First-principles data

Q: What does r²SCAN give for the (110) surface of rutile NiO2?
A: The E_vac − EF is 7.35 eV.